1. monoclinic Co$_{2}$Fe [C2/m], (001) surface plane, slab thickness = 7.9 Å: DFT-HSE06 (remark: doubtful: it includes the strain energy of another functional's geometry) surface energy 2.7 J/m^2
2. Ca2Pd6Ge3 [P-62m], (10-10) surface, 12.6 Å film: DFT-PBEsol surface energy 1.1 J/m^2
3. tetragonal NpS$_{2}$ [P4/nmm], (001) surface plane, slab thickness = 7.5 Å: DFT-PBEsol surface energy 0.6 J/m^2
4. tetragonal NNbO$_{2}$Sr [I4cm], (100) surface plane, slab thickness = 8.3 Å: DFT-HSE06 surface energy 1.2 J/m^2
5. Co2Pt2NiAl [C2/m], (010) surface, 5.5 Å film: vdW-DF-cx (remark: doubtful: it includes the strain energy of another functional's geometry) surface energy 2.6 J/m^2
6. CoPt2Cu2 [R-3m], (10-11) surface, 6.9 Å film: EAM (force field) surface energy 2.4 J/m^2
7. tetragonal Al$_{4}$CuIr$_{5}$ [P4/mmm], (110) surface plane, slab thickness = 4.2 Å: DFT (LDA) (remark: doubtful: it includes the strain energy of another functional's geometry) surface energy 2.8 J/m^2
8. orthorhombic AuCu$_{2}$Zn [Pmmm], (110) surface plane, slab thickness = 8.7 Å: PET-OMat-S (machine-learned potential) surface energy 1.0 J/m^2
9. cubic CrFeSi [F-43m], (110) surface plane, slab thickness = 16.8 Å: DFT-HSE06 (remark: doubtful: it includes the strain energy of another functional's geometry) surface energy 3.1 J/m^2
10. tetragonal AlCaGaZn$_{2}$ [I-4m2], (100) surface plane, slab thickness = 4.1 Å: r2SCAN+SOC (remark: doubtful: it includes the strain energy of another functional's geometry) surface energy 1.1 J/m^2
11. TiPd7Cu4 [P-3m1], (10-10) surface, 7.4 Å film: EAM (force field) surface energy 1.5 J/m^2
12. rhombohedral CdPb$_{3}$Te$_{4}$ [R-3m], (11-20) surface plane, slab thickness = 4.5 Å: MACE-MPA-0 (machine-learned potential) surface energy 0.1 J/m^2